Simulation summary

BaPbP (P-6m2) by AM05 => computed band gap 0.00 eV
α-lead(II) oxide by r²SCAN+rVV10 => computed band gap 1.53 eV; vs measured: band gap 1.9 eV (litharge (α, tetragonal))
Bi1 Br1 Hg2 (P3m1, trigonal) by PBEsol => computed band gap 0.00 eV
Hf1 O8 Si3 (C222, orthorhombic) by mBJ => computed band gap 6.33 eV